Computed values

[r2SCAN+rVV10] clean TiN(100), reaction HfCl4 → HfCl3* + Cl* at a full inhibitor layer of pyridine (bound by pyridine → C5H4N* + ½ H2; 4.5 per nm²), less one molecule per cell,, slab cell with a surface area of 1.78 nm² (remark: not checked against measurements; other bonds change too): reaction energy (from the separated reactants to the adsorbed products) = -0.98 eV
[ωB97M-V//r2SCAN+rVV10] amorphous HfO2 with 6.7 OH per nm², reaction O-H* + WCl5 → O-WCl4* + HCl, 1.19 nm² cell (remark: not checked against measurements; one patch of a glass that a learned potential made; other bonds change too): reaction energy (from the separated reactants to the adsorbed products) = -2.31 eV, reaction energy (from the separated reactants to the separated products) = -1.82 eV, desorption energy of the gaseous product = 0.49 eV
[harmonic transition-state theory on RPBE//rev-vdW-DF2] B–H bond scission in adsorbed BH to give adatoms on chlorine-precovered Mo(110) (8.9 Cl atoms/nm²), lateral cell area: 1.12 nm² (remark: the barrier may be too high, as the path starts above the reactants' lowest state; the layer rearranges into a higher form than its reference, and a lower one may exist): log10 of the forward rate constant in s⁻¹ (200 °C) = 2.5, log10 of the forward rate constant in s⁻¹ (300 °C) = 4.3, log10 of the forward rate constant in s⁻¹ (400 °C) = 5.6
[DFT (r2SCAN)] hexagonal GaN, defect pair of a substitutional Si impurity at the Ga site and a Ga monovacancy, minimum-energy geometry along the jump path (remark: a rival form or path lies close; not checked against measurements): relaxation volume (charge -2, Fermi level at the valence band top) = -2.8 Å³, relaxation volume (charge -2, Fermi level at the conduction band bottom) = -14.2 Å³
[r2SCAN+rVV10] ethanethiol on the clean Ir(111) surface, coverage 0.98 × 10¹⁴ cm⁻², molecular state: shortest bond from adsorbate S to surface Ir = 2.31 Å, largest change in S-C bond length on adsorption = 0.016 Å, largest change in S-H bond length on adsorption = 0.011 Å
[transition-state theory on ωB97M-V//r2SCAN+rVV10] AlN(0001), with NH2 on three in four of the top Al atoms and NH3 on the rest, reaction N-H* + HfCpCl3 → N-Hf(C5H5)Cl2* + HCl (HfCpCl3 = trichloro(cyclopentadienyl)hafnium), 1.00 nm² cell, gas at 10 Pa (remark: r2SCAN+rVV10 missed its lab check on sticking probabilities; the adsorbed by-product has given its proton to another atom; the polar slab has an unscreened field): log10 of the reverse rate constant in s⁻¹ (250 °C) = 9.3
[vdW-DF-cx] CsCl-type NiAl(110) / one sheet of 2H-MoS2 / CsCl-type NiAl(110) junction, stacking order bottom→top, 9:12:9 surface-cell matching, strains up to 1.7%, each layer's close-packed direction rotated by 14°, then 14°, relative to the one beneath, sheet aligned by its zigzag rows (remark: the same calculation in r2SCAN missed its lab check; an idealized interface): work of adhesion (between the 2H-MoS2 and the upper NiAl) = 0.79 J/m²
[RPBE ΔSCF on r2SCAN+rVV10 geometries] Si-terminated bare CoSi2(111) surface (outermost trilayer Si-Co-Si), surface Si atom (bonded to 3 Co and 3 Si, and to N of the adsorbate; level with the adsorbate-free surface's top heavy atom) beside intact adsorbed tBuNH2, surface coverage 0.91 nm⁻² (remark: its lab check passed, but had no case like this): core-level Si 2p3/2 binding energy (from the Fermi level, calibrated to one measured line) = 99.58 eV, core-level Si 2p3/2 binding-energy shift (relative to the substrate's own line) = 0.08 eV